First-principles data

- NbTeSe, 2D form: LDA (remark: without LO-TO splitting) highest zone-center phonon frequency 285 cm-1
- marcasite FeTe2 (Pnnm), -2% uniaxial strain along [010]: PET-OMat-S (machine-learned potential) (remark: without LO-TO splitting) highest zone-center phonon frequency 271 cm-1